compound & space group & case & functional & relaxation volume change ΔV_rel on pairing [Å^3] & maximum host-atom displacement [Å] & QTAIM atomic charge q(Ti) [e] & closest Ti-Mo contact [Å] & offset Δr(Ti) from the lattice site [Å] \\
\hline
Mo (molybdenum) & Im-3m & Ti_Mo–Ti_Mo defect pair, 108-site supercell, 3.14 Å apart, on lattice sites 3.15 Å apart, sharing 4 host neighbours & DFT-r2SCAN & 0.2 & 0.03 & 1.20 & 2.75 & 0.01 \\